Computed values

At the PBEsol level, Pb4SnSSe4 [I4/m] shows a lowest ω_opt(Γ) (< 0 if imaginary) of -88.63 cm^-1.